Computed values

We ran r2SCAN+rVV10 on Nb3TeI7 in P63mc and found that its stacking period per layer in the parent crystal is 6.97 Å and its minimum interatomic separation between neighbouring layers is 3.80 Å. When NbPdTe5 in Pnma is calculated with r2SCAN+rVV10, the stacking period per layer in the parent crystal is 6.58 Å and the minimum interatomic separation between neighbouring layers is 3.78 Å. When C16H16CoN2O4 in P-1 is calculated with r2SCAN+rVV10, the stacking period per layer in the parent crystal is 8.03 Å and the minimum interatomic separation between neighbouring layers is 2.11 Å. When PtSn2Bi2Se2 in C2/m is calculated with r2SCAN+rVV10, the stacking period per layer in the parent crystal is 7.58 Å and the minimum interatomic separation between neighbouring layers is 3.46 Å. We ran r2SCAN+rVV10 on Nb3SeCl7 in P3m1 and found that its stacking period per layer in the parent crystal is 6.24 Å and its minimum interatomic separation between neighbouring layers is 3.42 Å. We ran r2SCAN+rVV10 on Sr2NiGe in R3m and found that its stacking period per layer in the parent crystal is 8.14 Å and its minimum interatomic separation between neighbouring layers is 4.73 Å. When Sc3SBr7 in P3m1 is calculated with r2SCAN+rVV10, the stacking period per layer in the parent crystal is 6.18 Å and the minimum interatomic separation between neighbouring layers is 3.83 Å. We ran r2SCAN+rVV10 on KC6O3NH2Cl2 in P-1 and found that its stacking period per layer in the parent crystal is 14.54 Å and its minimum interatomic separation between neighbouring layers is 2.34 Å. We ran r2SCAN+rVV10 on Ta2PtS5 in Cmcm and found that its stacking period per layer in the parent crystal is 6.21 Å and its minimum interatomic separation between neighbouring layers is 3.54 Å. When NaCHN4·H2O in Pmma is calculated with r2SCAN+rVV10, the stacking period per layer in the parent crystal is 5.55 Å and the minimum interatomic separation between neighbouring layers is 1.86 Å. We ran r2SCAN+rVV10 on AgSeO3 in C2/m and found that its stacking period per layer in the parent crystal is 6.40 Å and its minimum interatomic separation between neighbouring layers is 3.06 Å. When FeNbS5 in P21/m is calculated with r2SCAN+rVV10, the stacking period per layer in the parent crystal is 7.78 Å and the minimum interatomic separation between neighbouring layers is 3.18 Å. We ran r2SCAN+rVV10 on LaPSe4 in P21/m and found that its stacking period per layer in the parent crystal is 7.34 Å and its minimum interatomic separation between neighbouring layers is 3.71 Å. We ran r2SCAN+rVV10 on NbPd2Te3 in P21/m and found that its stacking period per layer in the parent crystal is 6.85 Å and its minimum interatomic separation between neighbouring layers is 3.69 Å. We ran r2SCAN+rVV10 on PdIrTe4 in P2/m and found that its stacking period per layer in the parent crystal is 5.29 Å and its minimum interatomic separation between neighbouring layers is 3.24 Å. We ran r2SCAN+rVV10 on SnSiP in Cmcm and found that its stacking period per layer in the parent crystal is 9.48 Å and its minimum interatomic separation between neighbouring layers is 3.39 Å. When V2WS6 in C2/m is calculated with r2SCAN+rVV10, the stacking period per layer in the parent crystal is 6.00 Å and the minimum interatomic separation between neighbouring layers is 3.45 Å. When UIrS4 in P2/m is calculated with r2SCAN+rVV10, the stacking period per layer in the parent crystal is 5.91 Å and the minimum interatomic separation between neighbouring layers is 3.60 Å. We ran r2SCAN+rVV10 on GePS in Pnna and found that its stacking period per layer in the parent crystal is 5.69 Å and its minimum interatomic separation between neighbouring layers is 3.53 Å. When NbS2Cl2 in C2/m is calculated with r2SCAN+rVV10, the stacking period per layer in the parent crystal is 6.23 Å and the minimum interatomic separation between neighbouring layers is 3.48 Å. When NiPtBi4 in P2/m is calculated with r2SCAN+rVV10, the stacking period per layer in the parent crystal is 5.45 Å and the minimum interatomic separation between neighbouring layers is 3.53 Å. When Hf3ZrBi4 in Pmmn is calculated with r2SCAN+rVV10, the stacking period per layer in the parent crystal is 6.96 Å and the minimum interatomic separation between neighbouring layers is 3.74 Å. When Tl2IrBr2F4 in C2/m is calculated with r2SCAN+rVV10, the stacking period per layer in the parent crystal is 5.82 Å and the minimum interatomic separation between neighbouring layers is 3.27 Å. When PrTe2Se in Cmcm is calculated with r2SCAN+rVV10, the stacking period per layer in the parent crystal is 12.81 Å and the minimum interatomic separation between neighbouring layers is 4.33 Å.